Calculated properties

We ran r2SCAN on Ti2MnFeRu4 (P4/mmm) and found that its bulk modulus K is 221 GPa.
When monoclinic ZrTi$_{2}$O$_{5}$ (P2/c, No. 13) is calculated with r²SCAN+U, the net spin moment is 0.00 Bohr magnetons per atom.
When tetragonal FePd$_{2}$Pt (P4/mmm, No. 123) is calculated with r2SCAN, the elastic shear modulus is 75 GPa and the elastic modulus is 201 GPa.
When monoclinic ordered In$_{0.5}$Ga$_{0.5}$VO$_{3}$ (C2/m, No. 12) is calculated with r²SCAN+U, the ΔE$_{f}$ is -2.22 eV per atom.